Task: estimate the DFT-r2SCAN result for an In atom (bonded to 6 O; 3.47 Å from the defect) at an O vacancy holding one H (charge +1; as H on metal; the missing O was bonded to 2 Ga and 1 Zn; nearest metals Ga at 1.8 Å, Zn at 2.0 Å, Ga at 2.8 Å, In at 2.9 Å and In at 3.4 Å) in InGaZnO4 (amorphous) (remark: not checked against measurements; a learned potential made the glass; includes a lasting rearrangement of the glass; without the cell's charged background, about 0.2 eV higher per unit of positive charge; with the core hole its sign may differ).
Answer: initial-state chemical shift of the In 1s binding energy from its mean in the defect-free film -0.21 eV and ΔEB(In 1s, initial state) with respect to the same site in the defect-free cell -0.01 eV